Simulation summary

Compound	Symmetry	Theory	Result
CoZnLa2O6	#148	r2SCAN+U	net spin moment 0.00 μB per atom
K2PdO2	Immm	DFT (r2SCAN)	cv at 298 K 0.500 J/(g K)